DFT results

r2SCAN+SOC predicts that free carriers (electrons) in Al2ZnTe4 (I-4) has a Seebeck coefficient at 600 K (doping 1e+18 per cm³) of -547 μV/K, a Seebeck coefficient at 600 K (doping 1e+19 per cm³) of -355 μV/K, a Seebeck coefficient at 600 K (doping 1e+20 per cm³) of -194 μV/K and a Seebeck coefficient at 600 K (doping 1e+21 per cm³) of -85 μV/K.

HSE06+SOC gives hole transport in CaB6 (Pm-3m) a Seebeck coefficient at 600 K (doping 1e+18 per cm³) of 164 μV/K, a Seebeck coefficient at 600 K (doping 1e+19 per cm³) of 359 μV/K, a Seebeck coefficient at 600 K (doping 1e+20 per cm³) of 192 μV/K and a Seebeck coefficient at 600 K (doping 1e+21 per cm³) of 69 μV/K.

HSE06+SOC gives electrons in SrBiBS4 (C2/m) a Seebeck coefficient at 600 K (doping 1e+18 per cm³) of -683 μV/K, a Seebeck coefficient at 600 K (doping 1e+19 per cm³) of -485 μV/K, a Seebeck coefficient at 600 K (doping 1e+20 per cm³) of -287 μV/K and a Seebeck coefficient at 600 K (doping 1e+21 per cm³) of -106 μV/K.

r2SCAN+SOC predicts that holes in BaGeO3 (P212121) (remark: The holes are so heavy that they may hop rather than move in bands, which the calculation assumes) has a Seebeck coefficient at 600 K (doping 1e+18 per cm³) of 849 μV/K, a Seebeck coefficient at 600 K (doping 1e+19 per cm³) of 651 μV/K, a Seebeck coefficient at 600 K (doping 1e+20 per cm³) of 453 μV/K and a Seebeck coefficient at 600 K (doping 1e+21 per cm³) of 255 μV/K.

r2SCAN+SOC predicts that hole transport in AsPO5 (P2_12_12_1) (remark: The holes are so heavy that they may hop rather than move in bands, which the calculation assumes) has a Seebeck coefficient at 600 K (doping 1e+18 per cm³) of 809 μV/K, a Seebeck coefficient at 600 K (doping 1e+19 per cm³) of 611 μV/K, a Seebeck coefficient at 600 K (doping 1e+20 per cm³) of 412 μV/K and a Seebeck coefficient at 600 K (doping 1e+21 per cm³) of 210 μV/K.

HSE06+SOC gives free carriers (electrons) in Ga2CaS4 (Cccm) a Seebeck coefficient at 600 K (doping 1e+18 per cm³) of -612 μV/K, a Seebeck coefficient at 600 K (doping 1e+19 per cm³) of -415 μV/K, a Seebeck coefficient at 600 K (doping 1e+20 per cm³) of -224 μV/K and a Seebeck coefficient at 600 K (doping 1e+21 per cm³) of -62 μV/K.

r2SCAN+SOC gives hole transport in C16H6O8Pb2 (C2/m) a Seebeck coefficient at 600 K (doping 1e+18 per cm³) of 660 μV/K, a Seebeck coefficient at 600 K (doping 1e+19 per cm³) of 462 μV/K, a Seebeck coefficient at 600 K (doping 1e+20 per cm³) of 263 μV/K and a Seebeck coefficient at 600 K (doping 1e+21 per cm³) of 68 μV/K.

HSE06+SOC predicts that hole transport in Sc2Cu2Ba3O5S2 (I4/mmm) has a Seebeck coefficient at 600 K (doping 1e+18 per cm³) of 661 μV/K, a Seebeck coefficient at 600 K (doping 1e+19 per cm³) of 463 μV/K, a Seebeck coefficient at 600 K (doping 1e+20 per cm³) of 265 μV/K and a Seebeck coefficient at 600 K (doping 1e+21 per cm³) of 78 μV/K.

r2SCAN+SOC predicts that free carriers (electrons) in ThGeSe (I4/mmm) (remark: The undoped crystal's own electrons and holes change the coefficient by 10 μV/K or more up to 10²¹ per cm³ at 300 K, up to 10²¹ at 600 K and up to 10²¹ at 900 K, and the second set's often at heavier doping and lower temperature too. Those values, of which some even have their sign reversed, hang on the overlap, and on giving electrons and holes the same relaxation time. r2SCAN can close a real gap) has a Seebeck coefficient at 600 K (doping 1e+18 per cm³) of 56 μV/K, a Seebeck coefficient at 600 K (doping 1e+19 per cm³) of 56 μV/K, a Seebeck coefficient at 600 K (doping 1e+20 per cm³) of 53 μV/K and a Seebeck coefficient at 600 K (doping 1e+21 per cm³) of -48 μV/K.

HSE06+SOC predicts that holes in CdSe (Fm-3m) has a Seebeck coefficient at 600 K (doping 1e+18 per cm³) of -24 μV/K, a Seebeck coefficient at 600 K (doping 1e+19 per cm³) of 216 μV/K, a Seebeck coefficient at 600 K (doping 1e+20 per cm³) of 366 μV/K and a Seebeck coefficient at 600 K (doping 1e+21 per cm³) of 183 μV/K.

r2SCAN+SOC gives hole transport in Al2CaSr5O8F2 (Fmm2) a Seebeck coefficient at 600 K (doping 1e+18 per cm³) of 756 μV/K, a Seebeck coefficient at 600 K (doping 1e+19 per cm³) of 557 μV/K, a Seebeck coefficient at 600 K (doping 1e+20 per cm³) of 360 μV/K and a Seebeck coefficient at 600 K (doping 1e+21 per cm³) of 166 μV/K.

r2SCAN+SOC gives holes in Nb2O5 (P21/m) a Seebeck coefficient at 600 K (doping 1e+18 per cm³) of 792 μV/K, a Seebeck coefficient at 600 K (doping 1e+19 per cm³) of 594 μV/K, a Seebeck coefficient at 600 K (doping 1e+20 per cm³) of 397 μV/K and a Seebeck coefficient at 600 K (doping 1e+21 per cm³) of 210 μV/K.

r2SCAN+SOC gives hole transport in 1T-SnSe2 (P-3m1) (remark: The undoped crystal's own electrons and holes change the coefficient by 10 μV/K or more up to 10¹⁸ per cm³ at 600 K and up to 10¹⁹ at 900 K, and the second set's often at heavier doping and lower temperature too. Those values, of which some even have their sign reversed, hang on the gap, and on giving electrons and holes the same relaxation time. r2SCAN usually makes a gap too narrow. HSE06 gives these bands a gap of 1.21 eV) a Seebeck coefficient at 600 K (doping 1e+18 per cm³) of 715 μV/K, a Seebeck coefficient at 600 K (doping 1e+19 per cm³) of 534 μV/K, a Seebeck coefficient at 600 K (doping 1e+20 per cm³) of 338 μV/K and a Seebeck coefficient at 600 K (doping 1e+21 per cm³) of 156 μV/K.

r2SCAN+SOC gives electrons in BaGa2O4 (Ama2) a Seebeck coefficient at 600 K (doping 1e+18 per cm³) of -463 μV/K, a Seebeck coefficient at 600 K (doping 1e+19 per cm³) of -268 μV/K and a Seebeck coefficient at 600 K (doping 1e+20 per cm³) of -103 μV/K.

HSE06+SOC gives free carriers (electrons) in AlGaAsP (R3m) a Seebeck coefficient at 600 K (doping 1e+18 per cm³) of -591 μV/K, a Seebeck coefficient at 600 K (doping 1e+19 per cm³) of -394 μV/K, a Seebeck coefficient at 600 K (doping 1e+20 per cm³) of -206 μV/K and a Seebeck coefficient at 600 K (doping 1e+21 per cm³) of -81 μV/K.

HSE06+SOC predicts that free carriers (electrons) in Sc2Te3 (Fddd) has a Seebeck coefficient at 600 K (doping 1e+18 per cm³) of -52 μV/K, a Seebeck coefficient at 600 K (doping 1e+19 per cm³) of -306 μV/K, a Seebeck coefficient at 600 K (doping 1e+20 per cm³) of -192 μV/K and a Seebeck coefficient at 600 K (doping 1e+21 per cm³) of -58 μV/K.

HSE06+SOC predicts that free carriers (electrons) in zinc-blende GeSi has a Seebeck coefficient at 600 K (doping 1e+18 per cm³) of -598 μV/K, a Seebeck coefficient at 600 K (doping 1e+19 per cm³) of -400 μV/K, a Seebeck coefficient at 600 K (doping 1e+20 per cm³) of -210 μV/K and a Seebeck coefficient at 600 K (doping 1e+21 per cm³) of -76 μV/K.

r2SCAN+SOC predicts that hole transport in FeMg2SrH8 (P-3m1) (remark: The holes are so heavy that they may hop rather than move in bands, which the calculation assumes) has a Seebeck coefficient at 600 K (doping 1e+18 per cm³) of 866 μV/K, a Seebeck coefficient at 600 K (doping 1e+19 per cm³) of 667 μV/K, a Seebeck coefficient at 600 K (doping 1e+20 per cm³) of 469 μV/K and a Seebeck coefficient at 600 K (doping 1e+21 per cm³) of 271 μV/K.

r2SCAN+SOC gives hole transport in C3H4KN7O (P2_1) (remark: The holes are so heavy that they may hop rather than move in bands, which the calculation assumes) a Seebeck coefficient at 600 K (doping 1e+18 per cm³) of 778 μV/K, a Seebeck coefficient at 600 K (doping 1e+19 per cm³) of 579 μV/K, a Seebeck coefficient at 600 K (doping 1e+20 per cm³) of 381 μV/K and a Seebeck coefficient at 600 K (doping 1e+21 per cm³) of 181 μV/K.

HSE06+SOC predicts that hole transport in SnZrS3 (Pnma) has a Seebeck coefficient at 600 K (doping 1e+18 per cm³) of 590 μV/K, a Seebeck coefficient at 600 K (doping 1e+19 per cm³) of 393 μV/K, a Seebeck coefficient at 600 K (doping 1e+20 per cm³) of 203 μV/K and a Seebeck coefficient at 600 K (doping 1e+21 per cm³) of 53 μV/K.

HSE06+SOC predicts that hole transport in TiLa2O5 (Pnma) has a Seebeck coefficient at 600 K (doping 1e+18 per cm³) of 762 μV/K, a Seebeck coefficient at 600 K (doping 1e+19 per cm³) of 564 μV/K, a Seebeck coefficient at 600 K (doping 1e+20 per cm³) of 365 μV/K and a Seebeck coefficient at 600 K (doping 1e+21 per cm³) of 166 μV/K.

HSE06+SOC gives free carriers (electrons) in tetragonal double perovskite GaSr2SbO6 a Seebeck coefficient at 600 K (doping 1e+18 per cm³) of -424 μV/K, a Seebeck coefficient at 600 K (doping 1e+19 per cm³) of -232 μV/K and a Seebeck coefficient at 600 K (doping 1e+20 per cm³) of -80 μV/K.

r2SCAN+SOC predicts that hole transport in K2SnO6H6 (R-3) (remark: The holes are so heavy that they may hop rather than move in bands, which the calculation assumes) has a Seebeck coefficient at 600 K (doping 1e+18 per cm³) of 846 μV/K, a Seebeck coefficient at 600 K (doping 1e+19 per cm³) of 648 μV/K, a Seebeck coefficient at 600 K (doping 1e+20 per cm³) of 450 μV/K and a Seebeck coefficient at 600 K (doping 1e+21 per cm³) of 251 μV/K.

HSE06+SOC gives hole transport in CrAg2O4 (Fd-3m) a Seebeck coefficient at 600 K (doping 1e+18 per cm³) of 730 μV/K, a Seebeck coefficient at 600 K (doping 1e+19 per cm³) of 533 μV/K, a Seebeck coefficient at 600 K (doping 1e+20 per cm³) of 340 μV/K and a Seebeck coefficient at 600 K (doping 1e+21 per cm³) of 173 μV/K.

r2SCAN+SOC predicts that electrons in AuGeP (C2) (remark: The undoped crystal's own electrons and holes change the coefficient by 10 μV/K or more up to 10¹⁸ per cm³ at 600 K and up to 10¹⁹ at 900 K, and the second set's often at heavier doping and lower temperature too. Those values, of which some even have their sign reversed, hang on the gap, and on giving electrons and holes the same relaxation time. r2SCAN usually makes a gap too narrow. HSE06 gives these bands a gap of 0.57 eV) has a Seebeck coefficient at 600 K (doping 1e+18 per cm³) of -200 μV/K, a Seebeck coefficient at 600 K (doping 1e+19 per cm³) of -316 μV/K, a Seebeck coefficient at 600 K (doping 1e+20 per cm³) of -177 μV/K and a Seebeck coefficient at 600 K (doping 1e+21 per cm³) of -96 μV/K.

HSE06+SOC predicts that hole transport in NbO2 (C2/m) has a Seebeck coefficient at 600 K (doping 1e+18 per cm³) of -118 μV/K, a Seebeck coefficient at 600 K (doping 1e+19 per cm³) of -5 μV/K, a Seebeck coefficient at 600 K (doping 1e+20 per cm³) of 306 μV/K and a Seebeck coefficient at 600 K (doping 1e+21 per cm³) of 158 μV/K.

r2SCAN+SOC predicts that hole transport in tiemannite (HgSe) (remark: The undoped crystal's own electrons and holes change the coefficient by 10 μV/K or more up to 10¹⁹ per cm³ at 300 K, up to 10²⁰ at 600 K and up to 10²⁰ at 900 K, and the second set's often at heavier doping and lower temperature too. Those values, of which some even have their sign reversed, hang on the overlap, and on giving electrons and holes the same relaxation time. r2SCAN can close a real gap. HSE06 gives these bands no gap) has a Seebeck coefficient at 600 K (doping 1e+18 per cm³) of -39 μV/K, a Seebeck coefficient at 600 K (doping 1e+19 per cm³) of 7 μV/K, a Seebeck coefficient at 600 K (doping 1e+20 per cm³) of 175 μV/K and a Seebeck coefficient at 600 K (doping 1e+21 per cm³) of 90 μV/K.

HSE06+SOC gives free carriers (electrons) in Sr3LiSbO6 (R-3c) a Seebeck coefficient at 600 K (doping 1e+18 per cm³) of -469 μV/K, a Seebeck coefficient at 600 K (doping 1e+19 per cm³) of -274 μV/K and a Seebeck coefficient at 600 K (doping 1e+20 per cm³) of -107 μV/K.

HSE06+SOC gives hole transport in AgInSe2O8 (C2/m) (remark: The holes are so heavy that they may hop rather than move in bands, which the calculation assumes) a Seebeck coefficient at 600 K (doping 1e+18 per cm³) of 788 μV/K, a Seebeck coefficient at 600 K (doping 1e+19 per cm³) of 589 μV/K, a Seebeck coefficient at 600 K (doping 1e+20 per cm³) of 390 μV/K and a Seebeck coefficient at 600 K (doping 1e+21 per cm³) of 188 μV/K.

r2SCAN+SOC gives electrons in IrGa3 (P42/mnm) (remark: The undoped crystal's own electrons and holes change the coefficient by 10 μV/K or more up to 10¹⁹ per cm³ at 300 K, up to 10²⁰ at 600 K and up to 10²⁰ at 900 K, and the second set's often at heavier doping and lower temperature too. Those values, of which some even have their sign reversed, hang on the gap, and on giving electrons and holes the same relaxation time. HSE06 gives these bands no gap) a Seebeck coefficient at 600 K (doping 1e+18 per cm³) of 8 μV/K, a Seebeck coefficient at 600 K (doping 1e+19 per cm³) of -6 μV/K, a Seebeck coefficient at 600 K (doping 1e+20 per cm³) of -101 μV/K and a Seebeck coefficient at 600 K (doping 1e+21 per cm³) of -88 μV/K.

HSE06+SOC gives hole transport in HgMg3S4 (P-43m) a Seebeck coefficient at 600 K (doping 1e+18 per cm³) of 775 μV/K, a Seebeck coefficient at 600 K (doping 1e+19 per cm³) of 577 μV/K, a Seebeck coefficient at 600 K (doping 1e+20 per cm³) of 380 μV/K and a Seebeck coefficient at 600 K (doping 1e+21 per cm³) of 196 μV/K.

r2SCAN+SOC predicts that free carriers (electrons) in ZrBi2CaO6 (R3) has a Seebeck coefficient at 600 K (doping 1e+18 per cm³) of -667 μV/K, a Seebeck coefficient at 600 K (doping 1e+19 per cm³) of -469 μV/K, a Seebeck coefficient at 600 K (doping 1e+20 per cm³) of -274 μV/K and a Seebeck coefficient at 600 K (doping 1e+21 per cm³) of -99 μV/K.